Calculated properties

AlN by r2SCAN → formation energy -1.6 eV/atom; vs lab value: formation enthalpy = -76.47 kcal/mol (single crystal, 298.15 K, direct nitridation calorimetry)
PdAuO2 (P2/m) by r2SCAN+rVV10 → formation energy -0.3 eV/atom
SrFeSbO5 (#55) by r2SCAN+U → formation energy -2.1 eV/atom
AgCuAl2S4 (#121) by HSE06 → formation energy -0.9 eV/atom
Rb2BaCl6 (#2) by r2SCAN+rVV10 → formation energy -2.1 eV/atom
Cd2ZnSe3 (#44) by r2SCAN+rVV10 → formation energy -0.8 eV/atom
huntite-type YAl3(BO3)4 by r2SCAN → formation energy -3.1 eV/atom
KCuZnTe2 (#8) by r2SCAN+rVV10 → formation energy -0.6 eV/atom
HgTi3N2 (P63/mmc) by r2SCAN → formation energy -1.4 eV/atom
Li5Hf3Se8 (#166) by r2SCAN+rVV10 → formation energy -1.5 eV/atom
Ti3Pt (Pm-3n) by OFR2 → formation energy -0.7 eV/atom
NbVF6 (#148) by r2SCAN+rVV10 → formation energy -3.2 eV/atom